Computed values

r2SCAN meta-GGA predicts that BaSr3Ca2O6 [C2/m] has a mass per unit volume of 4.755 g/cc, an average nearest-neighbour interatomic distance of 2.447 Å, a lattice parameter along the a axis of 11.41 Å, a length of lattice vector b of 5.139 Å, a c of 7.233 Å and a conventional unit-cell parameter β of 108.3 °.
DFT (PBEsol) predicts that Cs4SSe [P4/mmm] has an E_f of -1.08 eV atom⁻¹.
DFT (PBEsol) predicts that PdNiSi4 [R-3m] has a min. optical phonon freq. at Γ (imag. as negative) of 69.61 cm-1, a 300 K lattice-scattering resistivity in the basal plane of 19.13 μΩ·cm, a phonon-limited electrical resistivity ρc at 300 K of 22.11 μΩ·cm, a λe-ph of 0.500 and an electron mean free path λ (300 K) of 7.023 nm.
DFT (PBEsol) gives TiAuSi2 [P4/mmm] an E_f of -0.34 eV atom⁻¹.
SevenNet-0 (machine-learned potential) predicts that Ba3Hf2ZrO9 [P-3m1] has a min. optical phonon freq. at Γ (imag. as negative) of 80.57 cm-1.
r2SCAN+rVV10 gives Bi2STeI2 [P3m1] a computed smallest valence-to-conduction band gap at the same k-point of 1.452 eV.
r2SCAN meta-GGA predicts that LaInF6 [Fm-3m] (remark: doubtful) has a directional harmonic mean hole mass ⟨1/mh*⟩⁻¹ of 1.431 m_0.
HSE06 hybrid DFT predicts that SrNiGe3 [I4mm] has a computed bandgap energy of 0.00 eV.
DFT (PBEsol) predicts that K3In2Br5 [I4/mmm] (strained +3.38% in shear between [110] and [001]) has a min. optical phonon freq. at Γ (imag. as negative) of 14.67 cm-1.
DFT (PBEsol) predicts that Cs2PdPt2Se4 [Fmmm] (remark: doubtful) has a mean high-frequency relative permittivity of 7.388 and a directionally averaged long-wavelength refractive index of 2.718.
r2SCAN-L gives Zr3NbC2N2 [P-6m2] an average DOS within approximately ±0.2 eV of the Fermi level of 0.376 states/eV per atom.
SevenNet-0 (machine-learned potential) gives Ag3SO4F [P-43m] an arithmetic mean of the Voigt and Reuss shear moduli of 2.27 GPa, a Young's modulus (Voigt–Reuss–Hill average) of 6.70 GPa, an elastic constant C11 of 53.82 GPa, an elastic constant C12 of 52.92 GPa, an elastic constant C44 of 5.57 GPa and a polycrystalline Poisson's ratio ν (Hill average) of 0.479.
OFR2 predicts that Zr3ScCd4 [I4mm] has an E_f of -0.16 eV atom⁻¹.
r2SCAN meta-GGA predicts that ZrPb2CGe2 [I-4m2] has a min. optical phonon freq. at Γ (imag. as negative) of -57.15 cm-1.
HSE06 hybrid DFT predicts that tantalum diphosphide (TaP2) [C2/m] has a min. optical phonon freq. at Γ (imag. as negative) of 150.0 cm-1.
DFT (PBEsol) predicts that Ru5Rh [P-62m] has an average DOS within approximately ±0.2 eV of the Fermi level of 0.801 states/eV per atom, a Drude plasma energy ħω_p averaged over directions of 6.739 eV, a basal-plane Drude plasma energy ħω_p of 6.389 eV, an intraband plasma energy for polarisation parallel to the c axis of 7.389 eV, a bulk resistivity × MFP, directional mean of 6.207 10⁻¹⁶ Ω m² and an in-plane ρλ product of 6.989 10⁻¹⁶ Ω m².
HSE06 hybrid DFT predicts that CdPt2Si2 [C2/m] (using the MgPt2Si2 cell parameters) has a min. optical phonon freq. at Γ (imag. as negative) of 71.60 cm-1.
DFT-LDA predicts that Be2ZnCdS4 [Pm] has a computed bandgap energy of 2.23 eV.
DFT (PBEsol) predicts that AgNa2LaI6 [R3] has a V/N of 37.5 Å^3/atom.
PBEsol+D3 gives Ca3NF3 [P21/m] (remark: doubtful) a directional harmonic mean hole mass ⟨1/mh*⟩⁻¹ of 1.590 m_0.
rVV10 predicts that InGeTe [R-3m] has an elastic constant C44 of 10.84 GPa and a polycrystalline Poisson's ratio ν (Hill average) of 0.268.
r2SCAN meta-GGA predicts that Mg3VO4 [P2/c] ((100) biaxial strain, ε = -3.6%) has a V/N of 8.9 Å^3/atom.
r2SCAN+rVV10 predicts that SrPbBr4 [P4/mmm] has an E_f of -1.92 eV atom⁻¹.
PET-OMat-S (machine-learned potential) predicts that Zr3SeS [Cmcm] (remark: without LO-TO splitting) has a highest optical phonon frequency at Γ of 273 cm-1.